Computed values

- NbPtS4 in P2/m: PBEsol+DMFT calculated band-gap energy 0.00 eV
- RbMgAgTe2 in Cmme: PET-MAD-S 1.6 (machine-learned potential) ΔH$_f$ -0.89 eV atom⁻¹
- MnCo$_2$ in Fd$\bar{3}$m: r²SCAN average volume per atom 12.2 Å³/atom
- ZrPtPb in F-43m: GGA-PBEsol lowest optical phonon frequency at Γ (imaginary shown as negative) 142.8 cm^-1, direction-averaged optical dielectric constant 19.69, isotropically averaged refractive index n(λ → ∞) 4.437, n$_e$ − n$_o$ 0.000